DFT results

According to r2SCAN, La2Fe2Ni15 (R-3m) has a mean La Bader volume of 19.1 Å³, a mean Fe Bader volume of 11.0 Å³ and a mean Ni Bader volume of 12.3 Å³.
According to r2SCAN+rVV10, LiYbBi (Pnma) has a mean Li Bader volume of 3.8 Å³, a mean Yb Bader volume of 19.7 Å³ and a mean Bi Bader volume of 50.6 Å³.
At the r2SCAN level, CaHf7O15 (P-1) shows a mean Ca Bader volume of 11.2 Å³, a mean Hf Bader volume of 10.0 Å³ and a mean O Bader volume of 12.7 Å³.
According to r2SCAN, MgSn3Y (Pbcm) has a mean Y Bader volume of 17.1 Å³, a mean Mg Bader volume of 7.6 Å³ and a mean Sn Bader volume of 34.1 Å³.